DFT results

r2SCAN run on Ga2Ru5Zr2 in Cmcm, No. 63, (001) face finished: surface energy σ = 2.03 J/m2
r2SCAN run on AlMoWTa in Pmmm, No. 47, (121) face finished: surface energy σ = 2.93 J/m2
PBEsol run on ZrAg6Al2 in I4/mmm, (109) surface finished: surface energy σ = 1.18 J/m2
r2SCAN run on Y2Ge2O7 in C2/m, No. 12, (111) face finished: surface energy σ = 1.22 J/m2